First-principles data

Crystal; Symmetry; System; lab value; Method; Remark; CBM effective mass [m₀]
LaYAl₂O₆; No. 121; under uniaxial strain of -2.4% in the [100] direction; -; GGA-PBE; -; 0.63
LiPb₂O₆I; No. 225; (111) biaxial strain, ε = -1.5%; -; GGA-PBE; -; 0.87
Mg5S2Se3; I-4m2; -; -; optB86b-vdW; -; 0.23
Sc₂CoIrO₆; No. 12; -; -; GGA-PBE; doubtful; 2.96
In8TeSSe6; Cm; -0.8% biaxial strain in the (100) plane; -; PBE+D3(BJ); -; 0.08
macedonite (PbTiO₃); -; under uniaxial strain of -0.8% in the [110] direction; -; r2SCAN meta-GGA; doubtful; 0.97
ordered Si₀.₅Ge₀.₅; No. 166; -; -; LAK; -; 0.28
In5Al3N8; P3m1; -; -; r2SCAN meta-GGA; -; 0.13
Sr₂AlTaO₆; No. 123; (110) biaxial strain, ε∥ = +1.5%, ε⊥ = 0; -; r2SCAN meta-GGA; doubtful; 0.44
SrGeO₂; -; two-dimensional crystal; -; GGA-PBE; -; 1.17
ordered In₀.₂₅Ga₀.₇₅Se; No. 156; -; -; PBE+D3; -; 0.09
TiO2; P3121; +1% uniaxial strain along [0001]; unstrained TiO2 (anatase, I41/amd): electron mass 1 m_e (smallest effective mass, slightly oxygen-deficient); GGA-PBE; -; 1.20
KInS2; R-3m; +1.5% biaxial strain in the (0001) plane; -; TASK; -; 0.53
In5AlN6; R3; -; -; DFT-LDA; doubtful: the gap is so narrow that the bands may be inverted; 0.04
BaPbTi₂O₆; No. 25; +3% [001]/[010] shear strain; -; GGA-PBEsol; doubtful; 0.71
BiSbI₆; -; two-dimensional crystal, uniaxial strain of +2% parallel to the shortest primitive vector; -; GGA-PBE; -; 0.54